Simulation summary

Calculations on Y2Fe2In (Cmmm) (+1.6% biaxial strain in the (010) plane) with SevenNet-l3i5 (machine-learned potential) yield a strain energy per atom of 2.902 meV atom⁻¹ and an average in-plane stress (σxx + σyy)/2 (tensile > 0) of 1.343 GPa.

Calculations on SrNiPb2 intermetallic (Cmcm) with DFT-r2SCAN yield a density of 8.720 g/cm³, an average nearest-neighbor distance of 2.823 Å, a cell parameter a of 4.789 Å, a lattice parameter b of 18.72 Å, a lattice parameter c of 4.765 Å and a mean first-shell distance at the Pb site of 2.756 Å.

With PBEsol+DMFT, we obtain for HfScRu (Pmmm) a largest long-lived d-shell local moment in the paramagnetic state of 0.025 μB, a maximum short-time (τ = 0) d-shell moment of 1.445 μB and a quasiparticle mass enhancement 1/Z of 1.024.

With HSE06@PBE, we obtain for LiBiO3 (R3c) (on the lattice of LiNbO3) a calculated band gap of 2.17 eV. In the lab, unstrained LiBiO3 (Pccn) shows an optical gap of 1.7 eV (diffuse reflectance).

With GW (G0W0@r²SCAN), we obtain for C6H2B2Cl2Se4 (P-1) (2 GPa) a calculated smallest valence-to-conduction band gap at the same k-point of 4.589 eV.

With PBEsol+DMFT, we obtain for Fe2TeSeS2 (Pm) (biaxially strained by +2% in the (100) plane) a largest long-lived d-shell local moment in the paramagnetic state of 0.246 μB and a maximum short-time (τ = 0) d-shell moment of 1.656 μB.

Calculations on FeCo2Pd (P4/mmm) (on the lattice of FeCo2Ni) with DFT-PBEsol yield a magnetization M of 1.48 μB/atom.

With DFT-PBEsol, we obtain for aluminum gallium nitride (AlGa3N4) (Amm2) a reciprocal of the direction-averaged inverse hole effective mass of 0.669 m₀.